Computed values

compound & space group & system & method & result \\
\hline
CdHg4ZnS6(0 1 0) surface & Cm, no. 8 & t_film = 18.4 Å & SCAN+rVV10 & EA 5.2 eV \\
Fe4Pt2Pd3 & C2/m, no. 12 & - & HLE17 & DOS within ~0.2 eV of E_F 0.687 states/eV per atom; electron spin polarization in an energy window around E_F -73.65 %; maximum site-projected spin moment 3.202 Bohr magnetons \\